BaZnSnS4 [Fdd2], Sn-on-Zn antisite, Wyckoff position 16b at (0.11, 0.12, 0.75); r²SCAN+rVV10 with HSE06 band edges (remark: further charges may be stable); zero phonon line (electron capture at charge +1): 1.83 eV; relaxation energy (electron capture at charge +1): 0.79 eV; mean phonon energy (electron capture at charge +1): 28 meV; lower bound on the Huang Rhys factor (electron capture at charge +1): 28.3; classical barrier to nonradiative capture (electron capture at charge +1): 0.34 eV; emission peak if radiative (electron capture at charge +1): 1.04 eV
PtGaO2(10-11) surface [R-3m], top layer half a plane of Pt, then O; r2SCAN; tensile surface stress averaged over directions: 1.0 N/m
Na3BP2 [P21/c], Na vacancy, site 4e at 0.22 0.03 0.39; r²SCAN with HSE06 band edges (remark: further charges may be stable); unpaired electrons (charge 0): 1; unpaired electrons (charge -1): 0.00
double perovskite Sr2SmSbO6, vanadium at the Sb position; HSE06 (remark: 4f levels left out); transition level above valence band (+2/0): 1.23 eV; transition level below conduction band (+2/0): 4.40 eV; transition level above valence band (0/-1): 2.65 eV; transition level below conduction band (0/-1): 2.98 eV; transition level above valence band (-1/-2): 3.76 eV; transition level below conduction band (-1/-2): 1.87 eV
cubic yttrium oxide [Ia-3], defect pair of Hf at the Y position and an Y vacancy; HSE06; binding energy (positive if they attract) (Fermi level at mid-gap): 1.05 eV; binding energy (positive if they attract) (Fermi level at the conduction band's bottom): 0.37 eV; binding energy (positive if they attract) (between neutral defects): 3.66 eV
Fe8N [I4/mmm], (001) surface, ending in half a plane of Fe over Fe; r2SCAN; tensile surface stress averaged over directions: 1.8 N/m
Hf(S1−xOx)2 (x = 0.372) [P-3m1], substitutionally disordered alloy; r²SCAN+rVV10; mean nearest neighbour distances (Hf–S): 2.55 Å; mean nearest neighbour distances (Hf–O): 2.10 Å
InSb2Te4 [R-3m], (10-110) surface, ending in Te over Sb; r²SCAN+rVV10; tensile surface stress averaged over directions: 0.2 N/m